Relaxed structures from a DFT study of Sb on Zn's site in MgZn3Se4 (P-43m)

They can include metastable forms and reference structures, such as a clean host or a free molecule. Learned potentials proposed many of the starting structures, and made any amorphous part.

A periodic cell (Mg6SbSe24Zn17, net moment 1 μB), relaxed in DD-RSH-CAM:
48
Lattice="-5.7376 -5.7376 5.7376 -5.7376 5.7376 5.7376 -5.7376 0 -11.4751" pbc="T T T"
Zn -8.632 0.008 -8.53
Se -7.192 1.48 -7.243
Se -10.034 -1.478 -7.131
Zn -8.533 -2.88 -5.777
Mg -5.799 0.025 -5.764
Zn -8.613 2.806 -5.785
Se -9.818 -4.53 -4.445
Se -7.203 -1.461 -4.257
Se -4.287 1.412 -4.271
Se -10.02 1.451 -4.264
Sb -11.063 -2.405 -3.288
Zn -8.538 0.074 -2.856
Zn -11.459 2.88 -2.888
Zn -5.741 -2.844 -2.835
Zn -2.891 -0.025 -2.841
Se -7.208 -4.281 -1.452
Se -12.9 1.437 -1.505
Se -4.299 -1.453 -1.414
Se -7.153 1.516 -1.438
Se -10.041 4.268 -1.427
Se -9.782 -1.258 -1.178
Mg -5.783 -0.014 0.028
Zn -8.619 2.87 0.014
Zn -8.53 -2.933 0.125
Mg -11.522 0.052 0.087
Se -12.938 -1.525 1.432
Se -1.517 -1.472 1.513
Se -7.201 -1.439 1.549
Se -4.328 1.419 1.494
Se -10.026 1.498 1.504
Se -7.221 4.286 1.47
Zn -11.456 -2.871 2.831
Zn -14.277 -0.119 2.933
Zn -8.625 0.036 2.913
Zn -5.773 2.864 2.86
Zn -5.779 -2.844 2.951
Se -10.081 -1.433 4.245
Se -7.245 -4.284 4.319
Se -7.213 1.492 4.304
Se -4.333 4.245 4.296
Zn -8.772 -2.928 5.69
Mg -5.828 5.662 5.737
Mg -11.496 0.003 5.759
Mg -5.772 0.006 5.765
Zn -8.638 2.86 5.778
Se -7.555 -1.272 7.023
Se -10.111 1.514 7.23
Zn -8.76 0.071 8.681

A periodic cell (Mg6SbSe24Zn17, charge -1), relaxed in DD-RSH-CAM with forces of up to 0.14 eV/Å left:
48
Lattice="-5.7376 -5.7376 5.7376 -5.7376 5.7376 5.7376 -5.7376 0 -11.4751" pbc="T T T"
Se -7.44 1.232 -7.104
Zn -8.555 -2.803 -5.794
Mg -5.679 0.029 -5.777
Zn -8.687 2.897 -5.814
Se -9.788 -4.46 -4.419
Se -7.161 -1.429 -4.302
Se -10.061 1.508 -4.331
Se -4.25 1.377 -4.196
Zn -8.492 0.189 -2.987
Zn -5.713 -2.799 -2.859
Zn -11.473 2.898 -2.884
Zn -2.823 -0.035 -2.797
Sb -10.979 -3.163 -2.362
Se -12.945 1.493 -1.518
Se -7.1 1.585 -1.503
Se -9.967 4.294 -1.517
Se -4.308 -1.413 -1.403
Se -9.567 -1.008 -1.181
Zn -9.054 -3.383 -0.482
Mg -5.876 -0.027 0.039
Mg -0.043 0.013 -0.017
Mg -11.441 0.138 -0.026
Zn -8.591 2.882 -0.029
Se -12.817 -1.543 1.282
Se -7.291 -1.539 1.421
Se -4.343 1.472 1.397
Se -7.193 4.304 1.446
Se -1.485 -1.444 1.452
Se -9.994 1.548 1.485
Zn -11.374 -2.806 2.82
Zn -14.152 -0.146 2.783
Zn -3.035 -0.064 2.784
Zn -8.529 0.01 2.799
Zn -5.734 2.886 2.842
Zn -5.844 -2.781 2.874
Se -10.016 -1.367 4.225
Se -12.836 1.38 4.192
Se -7.228 -4.244 4.315
Se -4.351 -1.465 4.319
Se -7.208 1.526 4.251
Zn -8.665 -2.785 5.715
Mg -5.84 0.015 5.743
Zn -8.636 2.871 5.733
Mg -11.434 0.023 5.771
Se -7.325 -1.386 7.123
Se -10.082 1.56 7.224
Zn -8.64 0.047 8.507
Se -10.048 -1.397 9.969

A periodic cell (Mg6SbSe24Zn17, charge -2, net moment 1 μB), relaxed in DD-RSH-CAM:
48
Lattice="-5.7376 -5.7376 5.7376 -5.7376 5.7376 5.7376 -5.7376 0 -11.4751" pbc="T T T"
Se -7.445 1.266 -7.225
Se -10.041 -1.526 -7.149
Mg -5.693 0.109 -5.852
Zn -8.643 2.848 -5.826
Zn -8.571 -2.946 -5.742
Mg -11.439 5.725 -5.703
Se -7.116 -1.444 -4.39
Se -10.082 1.479 -4.35
Se -9.985 -4.295 -4.317
Se -4.256 1.342 -4.159
Zn -8.398 0.227 -3.103
Zn -5.738 -2.848 -2.903
Zn -11.489 2.876 -2.876
Zn -2.881 -0.095 -2.754
Sb -11.07 -2.632 -1.777
Se -7.057 1.694 -1.565
Se -12.909 1.419 -1.524
Se -9.997 4.304 -1.53
Se -4.367 -1.49 -1.378
Se -9.083 -0.8 -1.047
Zn -8.909 -3.231 -0.308
Mg -11.363 -0.087 -0.195
Zn -8.634 2.861 -0.055
Mg -6.053 -0.096 -0.045
Se -12.89 -1.477 1.318
Se -4.438 1.376 1.347
Se -10.041 1.477 1.437
Se -7.236 4.256 1.469
Se -7.246 -1.632 1.551
Zn -14.304 -0.028 2.715
Zn -11.341 -2.718 2.763
Zn -3.054 -0.096 2.755
Zn -8.55 0.006 2.801
Zn -5.738 2.833 2.839
Zn -5.789 -2.908 2.97
Se -12.882 1.369 4.19
Se -9.993 -1.365 4.262
Se -7.207 1.469 4.277
Se -7.239 -4.35 4.354
Zn -8.691 -2.876 5.727
Mg -5.834 -0.089 5.753
Mg -11.496 -0.013 5.767
Zn -8.662 2.812 5.755
Se -7.264 -1.565 7.142
Se -10.063 1.443 7.246
Se -7.234 4.249 7.165
Zn -8.563 -0.073 8.508
Se -10.045 -1.457 9.958

A periodic cell (Mg6SbSe24Zn17, charge -3), relaxed in DD-RSH-CAM:
48
Lattice="-5.7376 -5.7376 5.7376 -5.7376 5.7376 5.7376 -5.7376 0 -11.4751" pbc="T T T"
Se -7.328 1.433 -7.377
Se -9.982 -1.485 -7.111
Mg -5.75 0.185 -5.88
Zn -8.569 2.86 -5.86
Zn -8.548 -2.984 -5.743
Se -9.966 -4.428 -4.451
Se -7.13 -1.419 -4.417
Se -10.038 1.501 -4.358
Se -4.259 1.367 -4.187
Zn -8.392 0.224 -3.06
Zn -5.761 -2.845 -2.933
Zn -11.478 2.882 -2.886
Zn -2.91 -0.075 -2.764
Sb -10.955 -2.331 -1.983
Se -7.023 1.791 -1.581
Se -12.856 1.409 -1.518
Se -10.038 4.331 -1.501
Se -4.404 -1.477 -1.388
Se -8.843 -0.755 -0.948
Zn -9.106 -3.274 -0.48
Mg -11.313 -0.213 -0.215
Mg -6.191 -0.13 -0.091
Zn -8.647 2.87 -0.067
Se -12.919 -1.449 1.342
Se -4.481 1.325 1.303
Se -1.519 -1.484 1.441
Se -10.051 1.468 1.425
Se -7.255 4.266 1.474
Se -7.218 -1.586 1.681
Zn -11.32 -2.657 2.717
Zn -14.335 -0.034 2.728
Zn -3.024 -0.019 2.783
Zn -8.538 0.062 2.849
Zn -5.738 2.809 2.796
Zn -5.757 -2.872 3.047
Se -12.909 1.39 4.187
Se -4.3 4.239 4.168
Se -10.014 -1.317 4.269
Se -7.191 1.513 4.324
Se -7.257 -4.351 4.363
Zn -8.761 -2.886 5.713
Mg -5.724 5.64 5.705
Mg -5.812 -0.086 5.791
Mg -11.531 0.022 5.776
Zn -8.697 2.844 5.768
Se -7.344 -1.536 7.093
Se -10.087 1.47 7.269
Zn -8.559 -0.042 8.525

A periodic cell (Mg6SbSe24Zn17, atomic moments summing to 0.5 μB), relaxed in r2SCAN:
48
Lattice="-5.7376 -5.7376 5.7376 -5.7376 5.7376 5.7376 -5.7376 0 -11.4751" pbc="T T T"
Se -10.012 -1.538 -7.175
Se -7.423 1.215 -7.022
Zn -8.584 -2.935 -5.706
Mg -5.65 -0.068 -5.734
Zn -8.691 2.857 -5.685
Se -9.966 -4.282 -4.256
Se -7.151 -1.5 -4.288
Se -10.041 1.437 -4.217
Zn -2.846 -0.027 -2.895
Zn -8.441 0.068 -2.939
Zn -11.489 2.878 -2.854
Sb -11.879 -2.413 -2.468
Se -4.246 -1.462 -1.479
Se -12.934 1.46 -1.493
Se -7.11 1.531 -1.501
Se -9.953 4.259 -1.521
Se -9.639 -1.269 -1.286
Zn -8.434 -2.924 0.045
Mg -17.162 0.023 0.022
Mg -11.442 0.006 -0.028
Mg -5.719 0.004 -0.023
Zn -8.58 2.864 -0.037
Se -9.952 -4.272 1.426
Se -12.922 -1.495 1.404
Se -9.992 1.503 1.447
Se -7.184 4.273 1.429
Se -7.139 -1.443 1.504
Se -4.252 1.459 1.458
Zn -11.431 -2.845 2.786
Zn -2.941 -0.126 2.816
Zn -14.299 -0.003 2.796
Zn -8.585 0.034 2.823
Zn -5.727 2.887 2.829
Zn -5.757 -2.869 2.904
Zn -11.444 2.868 2.876
Se -10.008 -1.443 4.174
Se -12.889 1.433 4.239
Se -7.193 1.511 4.218
Se -7.204 -4.305 4.263
Zn -8.692 -2.922 5.616
Mg -11.432 -0.013 5.713
Mg -5.699 0.053 5.656
Zn -8.594 2.865 5.721
Se -7.462 -1.249 6.927
Se -10.056 1.532 7.184
Se -7.189 4.257 7.179
Zn -8.692 0.08 8.599
Se -10.006 -1.471 9.988

A periodic cell (Mg6SbSe24Zn17, atomic moments summing to 0.5 μB), relaxed in r2SCAN:
48
Lattice="-5.7376 -5.7376 5.7376 -5.7376 5.7376 5.7376 -5.7376 0 -11.4751" pbc="T T T"
Se -7.548 1.248 -7.033
Zn -8.542 -2.798 -5.817
Mg -5.744 0.016 -5.742
Zn -8.731 2.925 -5.714
Se -9.8 -4.472 -4.51
Se -7.209 -1.453 -4.253
Se -10.066 1.495 -4.262
Zn -2.892 -0.003 -2.882
Zn -8.526 0.146 -2.932
Zn -11.493 2.912 -2.867
Zn -5.752 -2.839 -2.836
Sb -11.076 -3.28 -2.419
Se -7.228 -4.253 -1.474
Se -4.287 -1.442 -1.456
Se -12.953 1.487 -1.524
Se -7.166 1.562 -1.482
Se -10.008 4.295 -1.484
Se -9.751 -1.165 -1.258
Mg -0.087 -0.028 -0.068
Mg -5.779 0.02 -0.019
Mg -11.52 0.104 0.036
Zn -8.625 2.885 -0.002
Zn -8.522 -2.834 0.074
Se -9.994 -4.252 1.444
Se -12.9 -1.521 1.417
Se -4.316 1.491 1.424
Se -7.161 -1.43 1.541
Se -1.513 -1.447 1.477
Se -10.021 1.526 1.498
Se -7.222 4.284 1.458
Zn -11.415 -2.843 2.85
Zn -3.046 -0.063 2.804
Zn -5.761 2.863 2.846
Zn -5.766 -2.908 2.904
Zn -14.259 -0.073 2.854
Zn -8.612 0.042 2.879
Se -4.316 4.284 4.226
Se -7.28 -4.255 4.271
Se -4.35 -1.494 4.298
Se -10.014 -1.423 4.254
Se -7.213 1.5 4.278
Mg -11.491 0.017 5.733
Zn -8.629 2.873 5.738
Zn -8.621 -2.799 5.751
Mg -5.81 -0.01 5.771
Se -7.241 -1.477 7.222
Se -10.037 1.49 7.205
Zn -8.622 -0.009 8.547
